a-InGaZnO (In:Ga:Zn = 4:2:3), O atom (bonded to 1 Ga and 2 Zn at 1.89 to 1.97 Å), quenched structure 3, no defects / LAK on r²SCAN geometries (remark: such values missed their lab check; a learned potential made the glass; the sign means little, as η is near 1) / quadrupole coupling C_Q of ¹⁷O 2.91 MHz
β-Si3N4(0001) with 6.0 NH2 and 6.0 NH per nm², band of the wag of NH2 bonded to two Si (one mode per cell) at the reacting site after the step N-H* + MoF6 → N-MoF5* + HF, 1.5 nm² cell / r²SCAN+rVV10 (remark: such values missed their lab check in r2SCAN+rVV10; the product may have lower forms) / harmonic wavenumber 1260 cm-1 / harmonic wavenumber with D in place of H 973 cm-1
polar Pca2₁ ZrO2 with cation-site fractions of 6.25% Lu and 6.25% Ta, stress-free, one Zr28Lu2Ta2O64 SQS, monodomain, 1 = long axis, 3 = polarization direction with fluorite as the nonpolar reference / hybrid DFT (HSE06) (remark: not checked against measurements) / piezoelectric constant e33 -1.40 C/m² / piezoelectric constant e31 -2.12 C/m² / piezoelectric constant e32 -1.76 C/m² / piezoelectric constant e15 -0.33 C/m² / piezoelectric constant e24 0.66 C/m²
clean Cu(111), Cl atom (bonded to 3 Cu of the surface; one of 2 alike) of reacted CCl4 (split into CCl2 (on Cu) and 2 × Cl (on Cu)), θ = 1.14 nm⁻² / PBEsol ΔSCF on r²SCAN+rVV10 geometries (remark: its lab check passed, but had no case like this; other products may be lower) / core-level Cl 2p3/2 binding energy (from the Fermi level, calibrated to one measured line) 198.39 eV